First-principles data

r²SCAN run on tetragonal Ga2AuPt2 (P4/mbm, #127) finished: V/N = 15.7 Å^3/atom
r²SCAN run on D022 vanadium trialuminide, substitutional manganese impurity at the aluminum site (site 1 of 2), 3.7% Mn doping finished: a = 3.753 Å, lattice constant c = 8.223 Å, avg. dopant–NN distance (12 neighbors) = 2.732 Å, atomic volume change ΔΩ/Ω0 = 0.229 %
GGA-PBEsol run on monoclinic AlGa3N3As (Pm, #6) finished: density of states N(E) averaged over approximately EF ± 0.4 eV = 0.056 states/eV per atom
SevenNet-l3i5 (machine-learned potential) run on GdNiAl4Ge2 (R-3m), Sn substituting for Ge, 1 in 8 finished: substitution energy E_sub = 0.70 eV
r²SCAN run on (100)-oriented monoclinic IrV2Te6 surface (C2/m, #12), 9.6 Å thin film finished: mean nearest-neighbour distance = 2.677 Å, slab thickness d between the centres of the outermost atoms = 8.734 Å, shortest interatomic distance = 2.664 Å
HSE run on monoclinic AlGa5N2As4 (Cm, #8), substitutional sulfur impurity at the nitrogen site (site 1 of 2), site fraction 1/6 (remark: doubtful: it includes the strain energy of another functional's geometry) finished: substitution energy E_sub = -1.07 eV
r²SCAN run on PdMnTe4, (010) film, approximately 8 Å in thickness, {11-20}-oriented with respect to the parent hexagonal axes finished: maximum atom-resolved spin moment = 3.805 Bohr magnetons
HSE run on cubic Pt7Sc (Fm-3m, #225), substitutional nickel impurity at the platinum site (next to 10 Pt and 2 Sc), site fraction 1/28 finished: density of states N(E) averaged over approximately EF ± 0.4 eV = 0.734 states/eV per atom
r²SCAN run on WTa2B2, (100) film, film thickness ~12 Å, plane indexed on the ordered lattice, Mo replacing the outermost Ta atoms finished: density of states N(E) averaged over approximately EF ± 0.2 eV = 0.415 states/eV per atom
Stillinger-Weber (force field) run on orthorhombic Hg3ZnSSeTe2 (Fmm2, #42) finished: bulk modulus K = 53 GPa
BEEF-vdW run on tetragonal Sn4PtIr3La2 (P-4m2, #115), neutral iridium monovacancy (5-fold site), supercell size: 30 atoms finished: density of states N(E) averaged over approximately EF ± 0.4 eV = 0.686 states/eV per atom
r²SCAN run on Zn3Ag3Mg, (0001) film, film thickness ~9 Å, plane indexed on the ordered lattice, Au replacing the outermost Ag atoms finished: E_vac − EF = 4.54 eV
HSE06+D3(BJ) run on orthorhombic Mo2NbTaS8 (Pmm2, #25), substitutional iron impurity at the niobium site, site fraction 1/4 finished: substitution energy E_sub = 2.46 eV
TASK run on (010)-oriented monoclinic KBr2 surface (C2/m, #12), 9.8 Å thin film finished: computed direct band gap = 2.850 eV
vdW-DF-cx run on Zr3IrN (Cmcm), Hf substituting for Zr (15-fold site), 1 in 18 (remark: doubtful: it includes the strain energy of another functional's geometry) finished: substitution energy E_sub = -0.06 eV
SevenNet-l3i5+D3(BJ) (machine-learned potential) run on orthorhombic GaSeF (Pnnm, #58) finished: frequency of the lowest Γ-point optical mode (negative values denote imaginary frequencies) = 34.54 cm-1